DFT results

Compound  System  Functional  Remark  Thermodynamically stable charge state with E<sub>F</sub> at the valence band maximum of amorphous InGaZn<sub>4</sub>O<sub>7</sub> [e]  Equilibrium defect charge in the n-type limit, E<sub>F</sub> = E<sub>C</sub> of amorphous InGaZn<sub>4</sub>O<sub>7</sub> [e]
W_Zn-H complex near the a-Al<sub>2</sub>O<sub>3</sub>/a-InGaZn<sub>4</sub>O<sub>7</sub> interface  distance from interface 1 into the amorphous Al<sub>2</sub>O<sub>3</sub>: 0.0 Å  HSE06  one site in one model; shallow levels aren't counted; the passivant doesn't stay bonded at the defect; its depth differs with its charge  5  3
nitrogen on the oxygen site near the interface of a-HfO<sub>2</sub> on a-InGaZn<sub>4</sub>O<sub>7</sub>  site in the amorphous InGaZn<sub>4</sub>O<sub>7</sub> film, 0.8 Å off interface 2, bonds to 1 hafnium, 1 indium and 2 zinc  r2SCAN  one site in one model; shallow levels aren't counted; includes a wider rearrangement of the stack; a more oxidized form may be more stable  5  -1